Cl$_{6}$InK$_{4}$Tl (C2/m, monoclinic) | r2SCAN+SOC | volume per atom 31.7 Å^3/atom
Hf$_{2}$PtS$_{2}$Se$_{4}$ (Cm, monoclinic) | LDA | volume per atom 21.6 Å^3/atom